Within r2SCAN+D3(BJ), niobium sulfide (NbS2) (R-3m, rhombohedral) is found to have a lowest Γ-point phonon frequency excluding acoustic modes (imaginary reported as negative) of 219.3 cm^-1.

Within r2SCAN meta-GGA, scandium silver telluride (ScAgTe2) (P-421m, tetragonal) is found to have a calculated lowest direct band-gap energy E_dir of 0.614 eV.

calcium gallium silicide (CaGaSi) (Imma, orthorhombic) was studied in SG4, where its formation enthalpy equals -0.4 eV atom⁻¹.

YMo2Si2C (P4/mmm, tetragonal) was studied in DFT (PBEsol), where its in-plane ρλ product equals 14.26 10⁻¹⁶ Ω m², its ρ0λ along c equals 14.97 10⁻¹⁶ Ω m², its isotropic Poisson ratio (VRH) equals 0.304, its polycrystalline longitudinal sound velocity equals 6.923 km s⁻¹, its polycrystalline shear wave velocity equals 3.675 km s⁻¹ and its elastic Debye temperature θD equals 492.9 K.

magnesium neodymium platinum germanide (MgNdPtGe2) (I-4m2, tetragonal) was studied in r2SCAN meta-GGA, where its total magnetic moment per atom equals 0.7 μB/atom.

intermetallic CaAlGa3 (I-4m2, tetragonal) was studied in WC, where its mean atomic volume equals 20 Å3/atom.

Within PET-OMat-S (machine-learned potential), chalcopyrite CuBS2 is found to have a mean phonon thermal conductivity κph at a temperature of 300 K of 8.548 W/(m K), a lattice thermal conductivity κ⊥ (normal to c) at 300 K of 8.123 W/(m K), a c-axis phonon thermal conductivity κph at T = 300 K of 9.398 W/(m K) and a directionally averaged lattice thermal conductivity at 300 K without isotope scattering of 8.671 W/(m K).

scandium hafnium tin nitride (Sc3HfSn2N2) (P3m1, trigonal) was studied in optB88-vdW (remark: doubtful: it includes the strain energy of another functional's geometry), where its formation enthalpy equals -1.5 eV atom⁻¹.

Si4GeSn3 (P2, monoclinic) was studied in DFT (PBEsol), where its D(E) averaged from about 0.2 eV below to about 0.2 eV above EF equals 0.040 states/eV per atom, its Hill shear modulus equals 38.30 GPa, its polycrystalline Young's modulus (Hill) equals 96.01 GPa, its isotropic Poisson ratio (VRH) equals 0.253, its Vickers hardness (empirical model) equals 5.783 GPa and its polycrystalline longitudinal sound velocity equals 5.111 km s⁻¹.

Within DFT (PBEsol), CsAlSeS (Ama2, orthorhombic) is found to have a lowest Γ-point phonon frequency excluding acoustic modes (imaginary reported as negative) of 28.25 cm^-1, a mean clamped-ion dielectric constant of 3.540 and an orientationally averaged refractive index in the long-wavelength limit of 1.881.

LaYBi2 (R-3m) was studied in MACE-MPA-0 (machine-learned potential), where its mean atomic volume equals 34 Å3/atom.

cadmium indium tin nitride (CdIn2SnN4) (I-42m, tetragonal) was studied in DFT-LDA, where its mean atomic volume equals 15 Å3/atom.

Within PBEsol+D3(BJ), intermetallic AuIn4 (Ccce, orthorhombic) is found to have a D(E) averaged from about 0.4 eV below to about 0.4 eV above EF of 0.396 states/eV per atom.

PtZn2Si (P63/mmc) was studied in HSE06 hybrid DFT (remark: without LO-TO splitting), where its top zone-centre optical mode equals 334 cm^-1.

Within DFT-LDA, Ni4AlAs3 (P-6m2) is found to have a calculated bandgap of 0.0 eV.

Within DD-RSH-CAM, strontium platinum selenide (Sr2PtSe) (R-3m, rhombohedral) is found to have a calculated bandgap of 2.0 eV.